First-principles data

| Compound | Space group | Case | Functional | Result | experiment |
|---|---|---|---|---|---|
| HfAuAl | F-43m | - | AM05 | computed minimum direct energy gap 0.666 eV | - |
| GaAl2P3 | No. 157 | - | HSE06 | computed minimum direct energy gap 2.755 eV | - |
| KNa2VO4 | No. 121 | 7.5 GPa | r2SCAN+D3(BJ) | computed minimum direct energy gap 4.349 eV | - |
| 4H-SnS2 | P63mc | +4.5% biaxial strain in the (0001) plane | r2SCAN+rVV10 | computed minimum direct energy gap 1.174 eV | unstrained SnS2 (CdI2 type, P-3m1): smallest direct gap = 2.88 eV (single crystal, forbidden direct transitions, optical absorption) |
| CdZn4O5 | No. 139 | - | HSE06 | computed minimum direct energy gap 3.184 eV | - |
| MgAlGaSnAs4 | No. 82 | 2 GPa | HSE06 | computed minimum direct energy gap 1.697 eV | - |
| Ba2ZnSeO6 | No. 225 | (001)-plane biaxial strain: +2.4%, cell clamped out of plane | HSE06 | computed minimum direct energy gap 1.130 eV; strain energy per atom 10.50 meV/atom; average in-plane normal stress (+ tensile, − compressive) 5.417 GPa | - |
| wurtzite BeO | P63mc | - | PBEsol+D3 | computed minimum direct energy gap 7.503 eV | band gap = 10.6 eV |
| LN-type ZnTiO3 | - | under uniaxial strain of -0.8% in the [1-100] direction | HSE06 | computed minimum direct energy gap 4.587 eV | unstrained ZnTiO3 (R-3): band gap = 3.06 eV |
| Re4S4Te3Se | R3m | - | HSE06 | computed minimum direct energy gap 1.045 eV | - |
| LiCa4B3N6 | No. 229 | at the lattice parameters of LiSr4B3N6 | HSE06 | computed minimum direct energy gap 3.512 eV | - |
| MgCdZnS3 | No. 8 | - | HSEsol | computed minimum direct energy gap 2.988 eV | - |